DFT results

monoclinic HfO2 (space group P21/c), defect pair of Ba incorporated on the Hf sublattice and Sc incorporated on the Hf sublattice by r2SCAN (remark: the host may rearrange around Ba_Hf–Sc_Hf(-1); the host may rearrange around Ba_Hf(0)) -> pair binding energy ((Ba_Hf-Sc_Hf)[-1] from Ba_Hf[0] + Sc_Hf[-1], positive = bound) 0.83 eV
sapphire (Al2O3), defect pair of N incorporated on the O sublattice and an Al monovacancy by HSE06 (remark: N_O–v_Al(+1) can rearrange into a lower defect; N_O–v_Al can rearrange into a lower defect; v_Al can rearrange into a lower defect) -> pair binding energy ((N_O-V_Al)[+1] from N_O[+1] + V_Al[0], positive = bound) 4.72 eV